Computed values

At the PBEsol level, RuPt3 [Pmmm, No. 47] shows an enthalpy of formation of 0.01 eV per atom.

At the r2SCAN level, Sr4BaS5 [I4/mmm] shows an enthalpy of formation of -2.46 eV per atom.